Simulation summary

compound, theory, shear modulus (Hill average) [GPa], Young's modulus (Hill average) [GPa], elastic constant C11 [GPa], elastic constant C12 [GPa], elastic constant C44 [GPa], Poisson's ratio (Hill average), lab value
cubic perovskite HfO₃Sr, SevenNet-0 (machine-learned potential), 96.44, 242.8, 337.0, 83.21, 80.17, 0.259, "HfO3Sr (orthorhombic perovskite, Pnma): shear modulus 87.9 GPa (ceramic, 298 K, 91% dense, ultrasonic pulse-echo); HfO3Sr (perovskite, Pnma): Young's modulus 194 GPa"